Relaxed structures from a DFT study of a Ga vacancy near the interface of HfO2 on GaN(0001)

They can include metastable forms and reference structures, such as a clean host or a free molecule. Learned potentials proposed many of the starting structures, and made any amorphous part.

A periodic cell (Ga74H4Hf36N75O73, charge +2, net moment 1 μB), relaxed in HSE06:
262
Lattice="11.4785 0 0 -0.4415 11.47 0 0.3635 -0.1144 23.3649" pbc="T T T"
N 6.755 0.406 0.089
N 8.997 2.6 0.146
N 5.792 3.363 0.146
N 10.271 7.86 0.111
N 2.596 3.942 0.176
N 11.01 4.708 0.221
N 4.912 6.358 0.155
N 1.856 7 0.173
N 7.026 8.615 0.217
N 4.191 9.323 0.234
N 1.015 10.246 0.155
N 0.608 1.593 0.27
N 8.03 5.621 0.295
N 3.704 0.951 0.382
N 9.377 10.918 0.363
Ga 4.386 4.551 0.746
Ga 0.573 8.413 0.702
Ga 8.844 9.068 0.724
Ga 8.521 0.834 0.786
Ga 7.57 3.774 0.796
Ga 1.294 5.238 0.831
Ga 9.853 6.103 0.835
Ga 5.872 10.057 0.835
Ga 2.83 10.573 0.765
Ga 5.425 1.6 0.878
Ga 2.302 2.163 0.932
Ga 10.774 2.903 0.876
Ga 3.58 7.586 0.894
Ga 6.648 6.845 0.953
Ga -0.297 11.39 1.033
N 0.537 8.38 2.725
N 8.912 9.142 2.741
N 8.512 0.753 2.762
N 5.425 1.503 2.825
N 7.598 3.799 2.782
N 4.427 4.533 2.799
N 1.389 5.274 2.833
N 9.787 6.102 2.799
N 3.596 7.59 2.828
N 5.862 9.953 2.793
N 2.774 10.637 2.782
N 2.367 2.178 2.91
N 10.738 2.984 2.879
N 6.669 6.836 2.866
N -0.321 11.444 2.962
Ga 6.768 0.238 3.416
Ga 8.931 2.522 3.413
Ga 5.817 3.307 3.388
Ga 2.687 3.976 3.428
Ga 11.084 4.813 3.426
Ga 8.028 5.579 3.433
Ga 4.893 6.304 3.438
Ga 1.82 7.087 3.398
Ga 10.243 7.895 3.384
Ga 7.16 8.647 3.405
Ga 4.104 9.375 3.385
Ga 1.021 10.125 3.418
Ga 9.35 10.917 3.422
Ga 3.706 0.899 3.486
Ga 0.608 1.771 3.507
N 5.761 3.241 5.347
N 4.088 9.361 5.346
N 6.75 0.206 5.36
N 8.922 2.526 5.383
N 11.043 4.869 5.391
N 7.987 5.579 5.387
N 4.857 6.271 5.391
N 1.818 7.091 5.37
N 10.233 7.916 5.36
N 7.159 8.626 5.367
N 1.025 10.202 5.376
N 9.406 10.984 5.385
N 0.775 2.006 5.586
N 2.475 3.783 5.57
Ga 5.329 1.409 5.883
Ga 2.826 10.716 5.909
Ga 0.147 -0.022 6.032
Ga 8.485 0.744 6.024
Ga 7.553 3.788 5.992
Ga 4.461 4.483 6.029
Ga 9.732 6.155 6.022
Ga 6.655 6.851 6.007
Ga 3.581 7.609 6.005
Ga 0.512 8.404 6.015
Ga 8.913 9.177 6.022
Ga 5.84 9.894 5.987
Ga 10.608 3.144 6.076
Ga 1.275 5.381 6.056
N 1.927 2.606 6.166
N 2.137 2.411 7.56
N 5.34 1.507 7.83
N 11.524 0.017 7.944
N 7.548 3.815 7.934
N 4.455 4.584 7.934
N 5.79 9.922 7.929
N 2.703 10.716 7.861
N 8.444 0.746 7.965
N 10.613 3.101 8.012
N 1.322 5.388 7.987
N 9.737 6.139 7.978
N 6.646 6.89 7.96
N 3.555 7.649 7.956
N 0.468 8.42 7.962
N 8.875 9.185 7.973
Ga 3.6 1.012 8.424
Ga 0.443 1.79 8.549
Ga 5.779 3.28 8.511
Ga 2.685 4.134 8.501
Ga 0.934 10.21 8.544
Ga 6.666 0.222 8.558
Ga 8.837 2.525 8.596
Ga 7.966 5.613 8.589
Ga 4.884 6.384 8.597
Ga 1.797 7.173 8.618
Ga 10.173 7.915 8.648
Ga 7.109 8.676 8.632
Ga 4.034 9.434 8.572
Ga 9.325 10.949 8.641
Ga 11.04 4.897 8.672
N 3.569 1.062 10.339
N 5.782 3.275 10.424
N 2.719 4.051 10.416
N 6.659 0.224 10.495
N 0.541 1.8 10.491
N 8.855 2.504 10.548
N 7.946 5.603 10.53
N 4.846 6.378 10.548
N 3.998 9.452 10.52
N 0.912 10.223 10.465
N 1.772 7.144 10.577
N 10.163 7.906 10.596
N 7.088 8.697 10.578
N 9.351 10.965 10.591
N 11.069 4.881 10.652
Ga 2.677 10.759 11.043
Ga 5.344 1.516 11.095
Ga 2.324 2.299 11.106
Ga 10.639 3.048 11.061
Ga 7.51 3.802 11.059
Ga 4.491 4.547 11.093
Ga 1.437 5.306 11.119
Ga 6.638 6.913 11.146
Ga 0.444 8.477 11.114
Ga 11.557 0.008 11.226
Ga 8.4 0.688 11.162
Ga 3.538 7.688 11.185
Ga 9.667 6.149 11.301
Ga 8.851 9.184 11.336
Ga 5.742 9.963 11.261
O 2.489 11.065 12.82
O 5.289 1.303 12.881
O 10.579 2.77 12.894
O 7.489 3.681 12.92
O 4.767 4.242 12.907
O 2.038 5.29 12.911
H 8.833 9.28 12.888
O 2.445 2.434 12.975
O 6.384 6.899 12.979
O 0.624 8.644 12.972
O 0.328 0.109 13.083
O 8.268 0.618 13.073
O 9.243 6.258 13.068
O 3.377 7.877 13.06
O 5.628 9.931 13.116
Hf 8.797 2.471 13.894
Hf 1.515 7.058 13.887
Hf 0.674 1.942 13.988
Hf 6.411 5.105 14.086
Hf 3.919 0.827 14.153
Hf 5.123 8.048 14.174
Hf 3.314 4.35 14.306
Hf 1.227 10.218 14.307
O 4.684 6.028 14.605
Hf 6.886 11.075 14.627
O 11.432 5.994 14.684
O 8.999 4.093 15.039
Hf 9.422 6.191 15.006
O 6.811 9.005 14.969
O 1.895 0.818 15.115
O 3.089 10.446 15.127
O 1.463 3.424 15.194
O 10.457 1.835 15.357
O 3.963 2.545 15.412
O 2.402 5.917 15.407
O 5.566 0.388 15.521
O 7.748 1.698 15.496
O 1.43 8.309 15.45
O 7.425 6.287 15.552
O 6.029 4.082 15.773
O -0.14 10.196 15.78
O 8.546 10.732 15.871
O 4.282 8.367 16.098
O 9.695 7.953 16.211
Hf 0.688 4.965 16.334
Hf 10.713 0.183 16.686
Hf 6.029 2.217 16.693
Hf 7.84 8.858 16.651
Hf 4.179 10.369 16.842
Hf 9.381 3.142 16.888
O 9.966 5.281 16.857
Hf 2.548 2.218 17.012
Hf 2.992 7.097 17.006
Hf 0.016 8.595 17.128
O 6.226 10.161 17.125
O 4.654 5.846 17.326
O 2.427 4.342 17.354
Hf 6.678 5.446 17.413
O 0.852 1.255 17.531
O 0.758 6.623 17.479
O 7.551 3.437 17.566
O 3.554 0.512 17.693
O 11.352 3.667 17.675
O 2.095 8.891 17.843
O 6.94 7.481 17.886
O 9.823 1.453 18.037
O 4.432 2.816 18.081
O 10.648 10.188 18.18
O 6.123 0.916 18.35
O 8.208 9.566 18.661
Hf 3.82 4.705 18.813
O 4.426 9.836 18.841
Hf 10.351 5.569 18.882
O 8.394 5.747 18.855
O 3.065 6.692 19.087
O 10.404 7.595 19.143
Hf 11.551 2.263 19.209
O 5.864 4.818 19.245
Hf 6.382 10.551 19.152
O 2.164 2.759 19.36
Hf 4.349 1.138 19.603
O 10.076 3.681 19.704
Hf 7.931 7.577 19.702
Hf 2.868 8.897 19.708
Hf 9.66 10.462 19.948
O 11.43 0.545 20.297
O 8.374 0.148 20.422
O 6.453 8.898 20.429
O 2.335 10.673 20.362
O 5.724 0.042 20.73
O 5.556 2.488 20.704
O 1.365 5.095 20.834
O 1.361 7.88 20.86
O 3.917 4.691 20.978
O 9.047 8.732 20.997
Hf 6.175 4.39 21.142
O 10.08 5.863 21.112
O 4.016 7.911 21.14
O 6.897 6.443 21.184
O 2.963 1.444 21.347
O 0.225 2.811 21.333
O 7.942 3.373 21.326
Hf 10.843 7.807 21.29
O 11.163 9.851 21.264
Hf 2.645 6.428 21.443
Hf 7.107 1.306 21.482
Hf 2.167 3.318 21.458
Hf 1.456 -0.083 21.608
Hf 10.022 3.894 21.715
Hf 5.804 8.002 22.05
H 3.999 0.949 22.731
H 8.291 5.737 22.669
H 9.878 10.793 22.722

A periodic cell (Ga74H4Hf36N75O73, charge +2, net moment 1 μB), relaxed in HSE06:
262
Lattice="11.4785 0 0 -0.4415 11.47 0 0.3635 -0.1144 23.3649" pbc="T T T"
N 6.76 0.432 0.089
N 9.007 2.621 0.145
N 5.809 3.388 0.108
N 4.92 6.403 0.131
N 1.863 7.04 0.149
N 10.279 7.881 0.105
N 2.605 3.975 0.164
N 11.007 4.727 0.2
N 7.034 8.648 0.206
N 4.192 9.36 0.23
N 1.021 10.278 0.153
N 0.621 1.627 0.276
N 8.039 5.645 0.284
N 3.702 0.992 0.395
N 9.386 10.946 0.362
Ga 4.41 4.588 0.716
Ga 0.579 8.445 0.696
Ga 8.854 9.093 0.717
Ga 8.526 0.858 0.788
Ga 7.58 3.798 0.787
Ga 1.291 5.279 0.801
Ga 9.861 6.123 0.832
Ga 5.875 10.085 0.832
Ga 2.833 10.611 0.77
Ga 5.43 1.635 0.869
Ga 10.782 2.928 0.881
Ga 6.662 6.874 0.938
Ga 3.581 7.62 0.885
Ga 2.303 2.21 0.957
Ga -0.289 11.424 1.037
N 4.487 4.59 2.719
N 0.537 8.419 2.716
N 8.92 9.163 2.733
N 8.512 0.775 2.764
N 5.428 1.539 2.818
N 7.616 3.821 2.773
N 1.378 5.335 2.768
N 9.802 6.119 2.796
N 6.697 6.87 2.847
N 3.602 7.627 2.818
N 5.863 9.981 2.792
N 2.769 10.681 2.792
N 2.369 2.252 2.939
N 10.75 3 2.89
N 0.12 0.002 2.965
Ga 6.763 0.267 3.416
Ga 8.94 2.542 3.413
Ga 5.828 3.345 3.373
Ga 2.738 4.093 3.375
Ga 11.109 4.829 3.417
Ga 8.043 5.601 3.425
Ga 4.921 6.35 3.414
Ga 1.819 7.125 3.383
Ga 10.25 7.915 3.378
Ga 7.167 8.676 3.396
Ga 4.102 9.412 3.383
Ga 1.016 10.155 3.426
Ga 9.348 10.934 3.416
Ga 3.7 0.955 3.479
Ga 0.62 1.787 3.535
N 5.782 3.268 5.335
N 2.745 4.329 5.296
N 4.076 9.399 5.347
N 6.727 0.23 5.363
N 8.921 2.525 5.387
N 11.079 4.842 5.391
N 8.009 5.587 5.383
N 4.93 6.367 5.367
N 1.811 7.159 5.356
N 10.233 7.915 5.359
N 7.157 8.655 5.36
N 1.002 10.224 5.391
N 9.358 10.962 5.383
N 0.697 1.849 5.657
Ga 5.301 1.441 5.872
Ga 2.807 10.738 5.914
Ga 8.463 0.745 6.025
Ga 7.555 3.796 5.984
Ga 4.518 4.58 5.973
Ga 1.329 5.406 6.01
Ga 9.761 6.142 6.013
Ga 6.69 6.882 5.999
Ga 3.589 7.632 5.981
Ga 0.509 8.418 6.015
Ga 8.899 9.163 6.022
Ga 5.831 9.913 5.982
Ga 10.581 3.143 6.107
Ga 11.099 11.381 6.066
N 1.825 2.282 6.264
N 1.931 2.29 7.552
N 5.328 1.498 7.833
N 7.536 3.802 7.931
N 4.457 4.563 7.904
N 3.55 7.625 7.943
N 5.777 9.908 7.933
N 2.683 10.695 7.877
N 8.432 0.726 7.972
N 10.579 3.077 8.035
N 1.328 5.341 7.963
N 9.743 6.113 7.975
N 6.647 6.872 7.959
N 0.463 8.392 7.968
N 8.857 9.15 7.978
N 11.033 11.414 7.98
Ga 3.689 0.899 8.53
Ga 5.771 3.273 8.507
Ga 2.703 4.121 8.479
Ga 6.665 0.202 8.567
Ga 0.339 1.713 8.609
Ga 8.805 2.509 8.609
Ga 7.968 5.597 8.585
Ga 4.883 6.364 8.585
Ga 1.794 7.138 8.606
Ga 10.166 7.889 8.649
Ga 7.094 8.652 8.636
Ga 4.028 9.395 8.574
Ga 0.916 10.175 8.57
Ga 11.045 4.872 8.67
Ga 9.284 10.902 8.668
N 3.571 1.022 10.397
N 5.773 3.249 10.423
N 2.709 4.009 10.394
N 6.646 0.203 10.505
N 0.51 1.761 10.528
N 7.941 5.58 10.528
N 4.837 6.347 10.539
N 3.989 9.421 10.522
N 0.901 10.195 10.488
N 8.841 2.479 10.56
N 1.766 7.113 10.569
N 10.153 7.88 10.599
N 7.074 8.673 10.582
N 9.329 10.933 10.614
N 11.066 4.854 10.652
Ga 5.352 1.501 11.134
Ga 2.303 2.268 11.111
Ga 10.62 3.03 11.081
Ga 7.5 3.784 11.064
Ga 4.482 4.519 11.092
Ga 1.434 5.275 11.115
Ga 6.628 6.886 11.143
Ga 0.435 8.441 11.119
Ga 2.665 10.709 11.08
Ga 8.387 0.664 11.183
Ga 3.532 7.653 11.185
Ga 11.535 -0.032 11.26
Ga 9.661 6.123 11.303
Ga 5.731 9.937 11.27
Ga 8.836 9.148 11.351
O 2.48 11.04 12.844
O 5.293 1.286 12.914
O 10.566 2.759 12.91
O 7.481 3.66 12.923
O 4.764 4.222 12.903
O 2.043 5.269 12.901
H 8.823 9.232 12.902
O 2.432 2.41 12.974
O 6.38 6.881 12.975
O 0.619 8.622 12.975
O 0.311 0.083 13.109
O 8.259 0.6 13.089
O 9.235 6.229 13.069
O 3.376 7.855 13.057
O 5.61 9.909 13.121
Hf 8.788 2.455 13.911
Hf 1.515 7.039 13.887
Hf 0.668 1.927 13.998
Hf 6.417 5.091 14.091
Hf 3.906 0.81 14.174
Hf 5.124 8.033 14.175
Hf 3.319 4.336 14.311
Hf 1.215 10.193 14.326
O 4.686 6.009 14.603
O 11.431 5.973 14.676
Hf 6.879 11.065 14.652
O 8.978 4.082 15.049
Hf 9.424 6.177 15.009
O 6.814 8.992 14.968
O 1.883 0.803 15.125
O 3.074 10.433 15.145
O 1.465 3.412 15.191
O 10.451 1.829 15.368
O 3.956 2.535 15.419
O 2.405 5.906 15.402
O 5.552 0.378 15.533
O 7.74 1.678 15.509
O 1.425 8.288 15.452
O 7.425 6.282 15.551
O 6.028 4.071 15.775
O -0.146 10.176 15.798
O 8.548 10.722 15.874
O 4.282 8.355 16.095
O 9.696 7.937 16.216
Hf 0.693 4.951 16.33
Hf 10.717 0.175 16.698
Hf 6.026 2.21 16.703
Hf 7.843 8.846 16.652
Hf 4.175 10.358 16.848
Hf 9.385 3.135 16.902
O 9.979 5.267 16.853
Hf 2.546 2.214 17.029
Hf 2.992 7.086 17.008
O 6.229 10.161 17.114
Hf 0.011 8.579 17.154
O 4.658 5.841 17.323
O 2.436 4.341 17.351
Hf 6.681 5.442 17.414
O 0.855 1.238 17.542
O 0.763 6.605 17.481
O 7.552 3.434 17.571
O 3.56 0.509 17.699
O 11.366 3.645 17.659
O 2.102 8.885 17.84
O 6.933 7.481 17.886
O 9.822 1.446 18.046
O 4.434 2.811 18.088
O 10.654 10.189 18.191
O 6.133 0.917 18.356
O 8.213 9.566 18.654
Hf 3.83 4.701 18.814
O 8.41 5.763 18.84
O 4.434 9.841 18.843
Hf 10.369 5.584 18.874
O 3.073 6.69 19.088
O 10.45 7.612 19.12
Hf 6.392 10.554 19.147
Hf 11.555 2.264 19.214
O 5.873 4.819 19.243
O 2.159 2.762 19.356
Hf 4.354 1.129 19.613
O 10.093 3.697 19.692
Hf 7.924 7.578 19.705
Hf 2.87 8.906 19.707
Hf 9.664 10.465 19.952
O 11.43 0.55 20.307
O 8.379 0.147 20.422
O 6.459 8.904 20.421
O 2.343 10.688 20.355
O 5.733 0.041 20.733
O 5.566 2.488 20.7
O 1.37 5.105 20.843
O 1.372 7.888 20.849
O 3.925 4.692 20.973
O 9.06 8.726 20.983
Hf 6.191 4.388 21.143
O 10.085 5.88 21.093
O 4.023 7.931 21.132
O 6.899 6.452 21.18
O 2.972 1.454 21.346
O 0.228 2.817 21.331
O 7.96 3.379 21.308
Hf 10.859 7.814 21.286
O 11.172 9.857 21.267
Hf 2.663 6.436 21.433
Hf 7.115 1.314 21.479
Hf 2.17 3.328 21.466
Hf 1.465 -0.074 21.608
Hf 10.034 3.908 21.71
Hf 5.805 8.022 22.053
H 3.983 0.993 22.744
H 8.306 5.758 22.656
H 9.886 10.83 22.721

A periodic cell (Ga74H4Hf36N75O73, charge +1), relaxed in HSE06:
262
Lattice="11.4785 0 0 -0.4415 11.47 0 0.3635 -0.1144 23.3649" pbc="T T T"
N 6.727 0.419 0.081
N 8.955 2.603 0.092
N 5.784 3.381 0.08
N 2.572 3.974 0.123
N 4.896 6.388 0.123
N 1.84 7.027 0.136
N 10.253 7.872 0.099
N 0.997 10.252 0.11
N 0.572 1.591 0.211
N 10.977 4.724 0.154
N 7.001 8.635 0.21
N 4.171 9.344 0.219
N 8.011 5.638 0.274
N 9.333 10.924 0.33
N 3.672 0.978 0.374
Ga 4.38 4.574 0.704
Ga 0.557 8.426 0.693
Ga 8.82 9.075 0.717
Ga 2.8 10.589 0.749
Ga 8.49 0.845 0.782
Ga 10.735 2.915 0.818
Ga 7.553 3.79 0.775
Ga 1.26 5.267 0.783
Ga 9.835 6.11 0.822
Ga 5.844 10.077 0.838
Ga 5.404 1.629 0.855
Ga 2.25 2.202 0.889
Ga 6.633 6.862 0.942
Ga 3.557 7.606 0.884
Ga -0.335 11.379 0.982
N 4.455 4.575 2.709
N 0.514 8.39 2.705
N 8.884 9.136 2.724
N 2.729 10.656 2.747
N 8.477 0.763 2.755
N 5.394 1.543 2.79
N 10.684 3.006 2.793
N 7.582 3.816 2.755
N 1.353 5.32 2.752
N 9.779 6.102 2.782
N 6.668 6.857 2.848
N 3.578 7.616 2.817
N 5.828 9.977 2.798
N 2.281 2.256 2.854
N -0.368 11.41 2.884
Ga 3.624 0.969 3.349
Ga 2.701 4.065 3.348
Ga 6.721 0.272 3.419
Ga 0.518 1.746 3.427
Ga 8.907 2.536 3.403
Ga 5.804 3.336 3.378
Ga 11.084 4.805 3.402
Ga 8.022 5.59 3.423
Ga 4.893 6.335 3.418
Ga 1.797 7.104 3.388
Ga 10.225 7.895 3.375
Ga 7.133 8.666 3.404
Ga 4.061 9.412 3.392
Ga 0.985 10.133 3.413
Ga 9.313 10.909 3.405
N 3.787 0.808 5.277
N 5.814 3.31 5.344
N 2.762 4.304 5.286
N 6.719 0.234 5.368
N 0.281 1.7 5.351
N 8.895 2.528 5.375
N 11.082 4.826 5.377
N 8.011 5.595 5.38
N 4.92 6.357 5.371
N 1.81 7.118 5.361
N 10.212 7.886 5.354
N 7.13 8.649 5.365
N 4.052 9.389 5.358
N 0.951 10.147 5.377
N 9.321 10.915 5.366
Ga 8.475 0.736 6.017
Ga 5.43 1.53 5.988
Ga 7.58 3.814 5.997
Ga 4.531 4.58 6.012
Ga 1.328 5.366 6.034
Ga 9.768 6.116 6.013
Ga 6.685 6.877 6.007
Ga 3.583 7.615 5.998
Ga 0.482 8.374 6.02
Ga 8.884 9.141 6.023
Ga 5.811 9.918 5.998
Ga 2.704 10.613 6.016
Ga 11.085 11.377 6.022
Ga 10.624 3.089 6.065
N 5.392 1.496 7.912
N 7.578 3.8 7.948
N 4.493 4.572 7.938
N 5.799 9.91 7.948
N 2.71 10.66 7.946
N 11.528 -0.031 7.958
N 8.468 0.723 7.969
N 10.655 3.055 8.017
N 1.365 5.34 7.981
N 9.771 6.102 7.977
N 6.674 6.874 7.967
N 3.575 7.619 7.96
N 0.48 8.383 7.977
N 8.886 9.151 7.981
N 2.269 2.266 8.14
Ga 3.651 0.96 8.529
Ga 6.697 0.207 8.591
Ga 0.467 1.731 8.612
Ga 8.873 2.504 8.595
Ga 5.807 3.275 8.551
Ga 2.733 4.1 8.55
Ga 7.997 5.596 8.591
Ga 4.909 6.362 8.603
Ga 1.814 7.131 8.618
Ga 7.121 8.659 8.639
Ga 4.048 9.396 8.602
Ga 0.934 10.175 8.584
Ga 11.082 4.853 8.663
Ga 10.188 7.88 8.652
Ga 9.339 10.917 8.65
N 6.694 0.199 10.53
N 3.635 1.005 10.451
N 5.808 3.255 10.466
N 2.757 4.041 10.482
N 7.972 5.586 10.536
N 0.928 10.195 10.507
N 0.547 1.76 10.573
N 8.882 2.482 10.558
N 4.873 6.354 10.562
N 1.792 7.117 10.591
N 10.182 7.879 10.605
N 7.108 8.675 10.587
N 4.024 9.414 10.55
N 9.37 10.933 10.607
N 11.097 4.856 10.659
Ga 2.359 2.265 11.125
Ga 10.659 3.029 11.085
Ga 7.542 3.785 11.065
Ga 4.521 4.53 11.13
Ga 1.46 5.282 11.147
Ga 0.461 8.446 11.131
Ga 2.7 10.712 11.09
Ga 8.433 0.666 11.178
Ga 5.392 1.491 11.162
Ga 6.662 6.893 11.152
Ga 3.56 7.654 11.199
Ga 11.569 -0.028 11.269
Ga 9.693 6.123 11.306
Ga 8.87 9.155 11.345
Ga 5.766 9.938 11.275
O 10.589 2.787 12.925
O 7.51 3.675 12.927
O 4.794 4.224 12.947
O 2.058 5.274 12.947
H 8.85 9.246 12.899
O 2.495 11.033 12.864
O 5.351 1.276 12.955
O 2.485 2.393 13.008
O 6.402 6.888 12.987
O 0.63 8.627 12.996
O 0.326 0.084 13.129
O 8.298 0.609 13.092
O 9.257 6.239 13.075
O 3.39 7.864 13.076
O 5.638 9.918 13.129
Hf 8.809 2.465 13.911
Hf 1.534 7.05 13.901
Hf 0.692 1.936 13.991
Hf 6.437 5.096 14.095
Hf 3.914 0.826 14.171
Hf 5.139 8.037 14.187
Hf 3.345 4.348 14.346
Hf 1.225 10.204 14.339
O 4.704 6.031 14.617
Hf 6.879 11.082 14.631
O 11.442 5.989 14.689
Hf 9.433 6.188 15.012
O 6.815 9.006 14.98
O 1.878 0.812 15.148
O 8.974 4.098 15.054
O 1.482 3.42 15.195
O 3.08 10.457 15.165
O 10.457 1.841 15.366
O 3.97 2.535 15.447
O 2.417 5.919 15.429
O 5.564 0.389 15.544
O 7.742 1.699 15.507
O 1.445 8.29 15.478
O 7.435 6.296 15.562
O 6.021 4.089 15.781
O 11.326 10.17 15.801
O 8.543 10.733 15.87
O 4.286 8.381 16.108
O 9.692 7.944 16.225
Hf 0.7 4.955 16.332
Hf 10.715 0.183 16.68
Hf 6.019 2.223 16.703
Hf 7.841 8.862 16.66
Hf 9.379 3.146 16.902
O 9.985 5.267 16.856
Hf 4.191 10.388 16.854
Hf 2.532 2.214 17.041
Hf 2.986 7.126 17.011
O 6.234 10.169 17.134
Hf 0 8.59 17.17
O 4.657 5.866 17.32
O 2.437 4.344 17.357
Hf 6.684 5.46 17.415
O 0.846 1.219 17.547
O 0.735 6.601 17.506
O 7.545 3.448 17.574
O 11.38 3.622 17.626
O 3.552 0.517 17.708
O 6.92 7.499 17.893
O 2.067 8.897 17.863
O 9.81 1.446 18.038
O 4.428 2.823 18.101
O 10.635 10.202 18.188
O 6.116 0.918 18.351
O 8.202 9.574 18.667
Hf 3.835 4.727 18.797
O 8.415 5.792 18.823
O 4.424 9.845 18.846
Hf 10.383 5.619 18.862
O 3.071 6.715 19.081
O 10.436 7.646 19.121
Hf 11.532 2.263 19.195
O 5.872 4.838 19.241
Hf 6.382 10.563 19.161
O 2.137 2.737 19.335
Hf 4.34 1.142 19.615
O 10.077 3.72 19.649
Hf 7.914 7.588 19.709
Hf 2.856 8.928 19.716
Hf 9.65 10.475 19.948
O 11.408 0.562 20.309
O 8.365 0.163 20.424
O 6.442 8.91 20.43
O 2.342 10.714 20.356
O 5.722 0.056 20.737
O 5.555 2.499 20.695
O 1.358 5.119 20.775
O 1.355 7.898 20.846
O 3.908 4.702 20.953
O 9.043 8.74 20.994
Hf 6.169 4.401 21.144
O 10.068 5.897 21.072
O 4.003 7.933 21.133
O 6.89 6.457 21.179
O 11.161 9.866 21.247
O 2.958 1.477 21.342
O 11.681 2.844 21.298
O 7.941 3.405 21.278
Hf 10.843 7.83 21.291
Hf 2.146 3.344 21.424
Hf 2.642 6.442 21.417
Hf 7.102 1.331 21.486
Hf 1.444 -0.058 21.606
Hf 10.001 3.925 21.673
Hf 5.786 8.021 22.056
H 8.272 5.759 22.648
H 3.971 0.976 22.722
H 9.804 10.806 22.686
